Q: What does LAK + Landauer transport give for the 31° asymmetrical (-5 -3 4)//(-3 2 1) grain boundary of CuAl2 (θ phase) (remark: the same calculation in r2SCAN missed its lab check on pure metals' clean boundaries)?
A: The specific resistance is 1.03 fΩ m², the mean electron reflection probability (incident from the (-5 -3 4) grain) is 49.8 %, the mean electron reflection probability (incident from the (-3 2 1) grain) is 48.2 % and the Landauer conductance per area is 0.4739 ×10¹⁵ S/m².

Task: estimate the r²SCAN result for LuAl in Pbcm, no. 57 (r2SCAN structure, axes c < a < b).
Answer: mean Fermi velocity 3.07 ×10⁵ m/s

Task: estimate the ωB97M-V//r²SCAN+rVV10 result for the reaction O-H* + AlMe2Cl → O-AlMeCl* + CH4 (first ligand exchange) on a-Ta2O5 surface, OH coverage 4.7 nm⁻² (1.27 nm² cell) (remark: not checked against measurements; one patch of a glass that a learned potential made).
Answer: reaction energy (from the separated reactants to the separated products) -2.97 eV, reaction energy (from the separated reactants to the separated products, at the best site found) -3.40 eV and reaction energy (from the separated reactants to the adsorbed products, before desorption) -2.27 eV

Q: What does GGA-PBEsol give for a lithium substitutional on aluminum (LiAl) in aluminium nitride (neutral, 2 unpaired electrons) (remark: its small supercell probably lowers the symmetry; rough, as its electronic state depends on the k-points)?
A: The distance from Li to N (the nearest N) is 1.94 Å, the distance from Li to N (the 2nd nearest N) is 2.08 Å and the distance from Li to N (the 3rd to 4th nearest N) is 2.09 Å.

Q: What does RPBE give for Zr at the bcc-Mo Σ17 (530)[001] symmetric tilt grain boundary (one solute atom per 0.87 nm²) (remark: only its sign in r2SCAN was checked against measurements)?
A: The Rice-Wang change in the work of separation per solute atom (negative if embrittling) (solute at its most stable site on either fracture surface) is -0.48 eV.

Task: estimate the RPBE//r²SCAN+rVV10 result for the reaction Cl* + H* → HCl(g) (recombinative desorption) at the two atoms of one dimer (Si-Cl and Si-H) on H-covered silicon (001) surface with 2×1 periodicity, apart from the reaction site, containing one P atom in the nearest like top-layer site not bonded to the reaction site (no H on P, 2.36 nm² cell) (remark: not checked against measurements; a bare dimer is flat rather than buckled in some state).
Answer: reaction energy (to the separated products) 2.49 eV, reaction energy (to the adsorbed products, before desorption) 2.65 eV and desorption energy of the gaseous product -0.17 eV

Q: What does HSE give for wurtzite AlN with Mg on 25% of the cation sites and Zr on 25% of the cation sites, with the dopants filling adjacent basal planes in turn (stress-free, Al24Mg12Zr12N48 cell)?
A: The longitudinal sound speed along c at open circuit is 8.15 km/s.

Q: What does r²SCAN give for substitutional Ge solute on the C site at a coherent (111) twin boundary in carborundum in F-43m, no. 216 (a rotation twin, charge 0) (remark: not checked against measurements)?
A: The segregation energy (on the site nearest the fault plane, negative if bound) is -0.026 eV and the change in the fault energy per 1% of sites (estimated for a dilute random solution) is 0.5 mJ/m².